DFT results

MnFe7 in Cmmm, +1% biaxial strain in (010), no Poisson relaxation by MEAM (force field) => strain energy 2.839 meV/atom, average in-plane stress (σxx + σyy)/2 (tensile > 0) 3.753 GPa
zincblende indium monoarsenide in F-43m, (110) biaxial strain, ε = +1% by GFN1-xTB (tight binding) => strain energy 1.220 meV/atom, average in-plane stress (σxx + σyy)/2 (tensile > 0) 0.708 GPa
Fe5B2P in I4/mcm, +4.5% biaxial strain in the (001) plane by DFT (PBEsol) (remark: doubtful) => strain energy 32.26 meV/atom
ordered Hf0.5Zr0.25Ti0.25O2 in C222, (001) biaxial strain, ε = +4.5% by PET-OMat-S+D3(BJ) (machine-learned potential) => strain energy 30.28 meV/atom, average in-plane stress (σxx + σyy)/2 (tensile > 0) 7.963 GPa
In2AlAsSb2 in Imm2, +1.2% biaxial strain in the (100) plane by PBE+D4 => strain energy 2.527 meV/atom, average in-plane stress (σxx + σyy)/2 (tensile > 0) 1.115 GPa
Ni2GaBi in Pmn21, -0.8% biaxial strain in the (001) plane by MACE-MPA-0 (machine-learned potential) => strain energy 0.520 meV/atom, average in-plane stress (σxx + σyy)/2 (tensile > 0) -0.645 GPa
D019 Ti3Ga, (0001) biaxial strain, ε = -1.5% by PET-OMat-S (machine-learned potential) => strain energy 5.929 meV/atom, average in-plane stress (σxx + σyy)/2 (tensile > 0) -3.866 GPa
YScAlN3 in P3m1, +0.8% uniaxial strain along [1-100] by PET-OMat-S+D3(BJ) (machine-learned potential) => strain energy 0.590 meV/atom, longitudinal stress in uniaxial tension (+) or compression (−) 2.116 GPa
TiSi2O6 in C222, -1% uniaxial strain along [100] by rigid-ion Morse (force field) => strain energy 0.546 meV/atom, longitudinal stress in uniaxial tension (+) or compression (−) -1.125 GPa
BaZrTe6 in Amm2, -0.75% biaxial strain in the (001) plane by PBE+D3(BJ) => strain energy 1.176 meV/atom, average in-plane stress (σxx + σyy)/2 (tensile > 0) -1.014 GPa
CdInAlO4 in R3m, +4.5% shear strain between [11-20] and [0001] by DFT (PBE) => strain energy 2.206 meV/atom, shear stress τ 1.245 GPa
ReO3-type aluminium trifluoride, uniaxial strain ε = -1.5% along [001] by SCAN => strain energy 3.954 meV/atom, longitudinal stress in uniaxial tension (+) or compression (−) -5.365 GPa
SnZr2CGe2 in I-4m2, (001) biaxial strain, ε = -3% by LAK (remark: doubtful) => strain energy 12.48 meV/atom
Cu4BiAs3S4 in Pm, (001) biaxial strain, ε = -1.6% by SevenNet-l3i5 (machine-learned potential) => strain energy 2.674 meV/atom, average in-plane stress (σxx + σyy)/2 (tensile > 0) -1.279 GPa
EuSrTi2O6 in I-42m, (100) biaxial strain, ε = +2% by MACE-MPA-0 (machine-learned potential) => strain energy 10.04 meV/atom, average in-plane stress (σxx + σyy)/2 (tensile > 0) 6.395 GPa
InAlP2 in P3m1, -2% biaxial strain in the (11-20) plane by GFN1-xTB (tight binding) => strain energy 7.159 meV/atom, average in-plane stress (σxx + σyy)/2 (tensile > 0) -2.409 GPa
CsSnI2Br perovskite in P4/mmm, uniaxial strain ε = -0.75% along [100] by DFT (PBEsol) => strain energy 0.409 meV/atom, longitudinal stress in uniaxial tension (+) or compression (−) -0.348 GPa
ordered Ge0.9375Si0.0625 in P3m1, +2.4% biaxial strain in (0001), no Poisson relaxation by Tersoff (force field) => strain energy 14.94 meV/atom, average in-plane stress (σxx + σyy)/2 (tensile > 0) 4.240 GPa
wurtzite aluminum monophosphide, +3% uniaxial deformation along [11-20], cell otherwise fixed by PET-OMat-S (machine-learned potential) => strain energy 8.430 meV/atom, longitudinal stress in uniaxial tension (+) or compression (−) 4.196 GPa
ReMoO6 in P4/mmm, uniaxial strain ε = -2% along [100] by DFT (PBEsol) (remark: doubtful) => strain energy 11.06 meV/atom
FeCo2Pt in Pmm2, uniaxial strain ε = +2.4% along [010] by PET-OMat-S (machine-learned potential) => strain energy 5.686 meV/atom, longitudinal stress in uniaxial tension (+) or compression (−) 6.025 GPa
BaGe in Cmcm, -2% uniaxial strain along [001] by DFT (PBE) (remark: doubtful: it includes the strain energy of another functional's geometry) => strain energy 7.661 meV/atom
TlCl (thallium monochloride) in Fm-3m, uniaxial strain ε = +0.75% along [001] by PET-OMAD-S (machine-learned potential) => strain energy 0.257 meV/atom, longitudinal stress in uniaxial tension (+) or compression (−) 0.338 GPa
spinel magnesium gallium oxide, (001) biaxial strain, ε = -2% by SevenNet-0 (machine-learned potential) => strain energy 4.735 meV/atom, average in-plane stress (σxx + σyy)/2 (tensile > 0) -3.624 GPa